| Formula | Symmetry | Functional | Result |
|---|---|---|---|
| Tc2N | P63/mmc | r²SCAN | average atomic basin volume of technetium from Bader analysis 12.5 Å^3; average atomic basin volume of nitrogen from Bader analysis 8.4 Å^3 |
| BaVO₂(PO₄) | P2₁/c, #14 | r²SCAN | average atomic basin volume of barium from Bader analysis 24.6 Å^3; average atomic basin volume of vanadium from Bader analysis 6.5 Å^3; average atomic basin volume of phosphorus from Bader analysis 2.8 Å^3; average atomic basin volume of oxygen from Bader analysis 15.1 Å^3 |
| Y₃IrSi₃ | C2/m, #12 | r²SCAN | average atomic basin volume of yttrium from Bader analysis 16.1 Å^3; average atomic basin volume of iridium from Bader analysis 24.5 Å^3; average atomic basin volume of silicon from Bader analysis 22.9 Å^3 |
| Ca3CuAl4 | Pmmn | r²SCAN | average atomic basin volume of calcium from Bader analysis 16.1 Å^3; average atomic basin volume of copper from Bader analysis 28.1 Å^3; average atomic basin volume of aluminum from Bader analysis 29.3 Å^3 |
| Sr₂YCoO₆ | I4/mmm, #139 | r²SCAN+U | average atomic basin volume of strontium from Bader analysis 16.6 Å^3; average atomic basin volume of yttrium from Bader analysis 11.3 Å^3; average atomic basin volume of cobalt from Bader analysis 6.2 Å^3; average atomic basin volume of oxygen from Bader analysis 13.1 Å^3 |
| Rb₃InSi₅O₁₂(OH)₂ | Cc, #9 | r²SCAN | average atomic basin volume of rubidium from Bader analysis 26.7 Å^3; average atomic basin volume of indium from Bader analysis 11.4 Å^3; average atomic basin volume of hydrogen from Bader analysis 1.9 Å^3; average atomic basin volume of silicon from Bader analysis 2.8 Å^3; average atomic basin volume of oxygen from Bader analysis 17.3 Å^3 |
| HfTiAu₆ | Pmm2, #25 | r²SCAN | average atomic basin volume of hafnium from Bader analysis 12.6 Å^3; average atomic basin volume of titanium from Bader analysis 10.2 Å^3; average atomic basin volume of gold from Bader analysis 19.5 Å^3 |
| CsLiNp2Se4 | Cmcm | r²SCAN+rVV10 | average atomic basin volume of cesium from Bader analysis 36.1 Å^3; average atomic basin volume of lithium from Bader analysis 3.5 Å^3; average atomic basin volume of neptunium from Bader analysis 22.8 Å^3; average atomic basin volume of selenium from Bader analysis 37.3 Å^3 |
| CeRuB₂ | Pnma, #62 | r²SCAN | average atomic basin volume of cerium from Bader analysis 17.2 Å^3; average atomic basin volume of ruthenium from Bader analysis 16.2 Å^3; average atomic basin volume of boron from Bader analysis 8.9 Å^3 |
| Rb₂TiSe₃ | Cmcm, #63 | r²SCAN+rVV10 | average atomic basin volume of rubidium from Bader analysis 29.1 Å^3; average atomic basin volume of titanium from Bader analysis 10.5 Å^3; average atomic basin volume of selenium from Bader analysis 40.0 Å^3 |
| ThRu₂Si₂ | I4/mmm, #139 | r²SCAN | average atomic basin volume of thorium from Bader analysis 20.8 Å^3; average atomic basin volume of ruthenium from Bader analysis 18.7 Å^3; average atomic basin volume of silicon from Bader analysis 14.1 Å^3 |
| TaNbRu | P3m1, #156 | r²SCAN | average atomic basin volume of tantalum from Bader analysis 14.8 Å^3; average atomic basin volume of niobium from Bader analysis 15.0 Å^3; average atomic basin volume of ruthenium from Bader analysis 19.1 Å^3 |
| Ca₃USc₂P₆ | C2/m, #12 | r²SCAN | average atomic basin volume of calcium from Bader analysis 13.6 Å^3; average atomic basin volume of uranium from Bader analysis 18.8 Å^3; average atomic basin volume of scandium from Bader analysis 11.0 Å^3; average atomic basin volume of phosphorus from Bader analysis 30.4 Å^3 |
| LiSr₂SiO₄F | P2₁/m, #11 | r²SCAN | average atomic basin volume of lithium from Bader analysis 3.0 Å^3; average atomic basin volume of strontium from Bader analysis 16.1 Å^3; average atomic basin volume of silicon from Bader analysis 2.7 Å^3; average atomic basin volume of oxygen from Bader analysis 15.5 Å^3; average atomic basin volume of fluorine from Bader analysis 13.4 Å^3 |
| Y₃SI₇ | P3m1, #156 | r²SCAN+rVV10 | average atomic basin volume of yttrium from Bader analysis 15.7 Å^3; average atomic basin volume of sulfur from Bader analysis 37.3 Å^3; average atomic basin volume of iodine from Bader analysis 49.4 Å^3 |
| Ca₃CuSi₃ | C2/m, #12 | r²SCAN | average atomic basin volume of calcium from Bader analysis 14.3 Å^3; average atomic basin volume of copper from Bader analysis 18.8 Å^3; average atomic basin volume of silicon from Bader analysis 29.3 Å^3 |